First-principles data

With r2SCAN, we obtain for CaLaSi2 (Pmc21, #26) an orbital-resolved DOS at EF for Ca 3d (eV⁻¹ per Ca atom) of 0.46, an orbital-resolved DOS at EF for La 5d (eV⁻¹ per La atom) of 1.01, an orbital-resolved DOS at EF for La 4f (eV⁻¹ per La atom) of 0.086 and an orbital-resolved DOS at EF for Si 3p (eV⁻¹ per Si atom) of 0.24.
Calculations on Pt5As2 (C2/c, #15) with r2SCAN yield an ε″ (interband, 3 eV) of 15 and an ε″ (interband, 5 eV) of 9.3.
With r2SCAN, we obtain for Ca2Rh5Ga2Ge (P4/mbm, #127) an average imaginary part of the interband relative permittivity (800–2500 nm) of 29.
With r2SCAN, we obtain for NiPd4AlAs (P4/mmm, #123) a plasma energy ħω_p of 3.10 eV, a root-mean-square Fermi velocity of 5.70 ×10⁵ m/s, a ρ·λ of 31.9 ×10⁻¹⁶ Ω m², a minimum plasma frequency of 2.90 eV, a maximum plasma frequency of 3.45 eV and a ρλ product along the best axis of 27.2 ×10⁻¹⁶ Ω m².
Calculations on Hf4PS5 (C2/m, #12) with r2SCAN yield a density of states at the Fermi level with spin-orbit coupling of 0.32 per eV per atom and a cohesive energy Ec including the spin-orbit interaction of 5.89 eV per atom.
Calculations on C3H6AuIN2S (P21/c, #14) with HSE06 yield a theoretical energy gap of 3.57 eV.
Calculations on Sr2CaTe3 (Immm, #71) with r2SCAN+rVV10 yield an energy above hull (E_hull) of 10 meV/atom, a cohesive energy of 4.26 eV per atom, a crystallographic density Dx of 4.68 g/cc and a formation energy E_f calculated with spin–orbit coupling (SOC) of -1.983 eV per atom.
Calculations on CaNiPdSi2 (I-4m2) with r2SCAN (remark: metallic, and in good metals electrons carry most of the heat) yield a bulk/shear modulus ratio of 2.14, a longitudinal speed of sound of 5.91 km s⁻¹, a shear wave velocity of 3.17 km s⁻¹, a Debye velocity of 3.54 km s⁻¹, a Debye temperature (ΘD) of 416 K and a κ_min of 1.1 W/(m·K).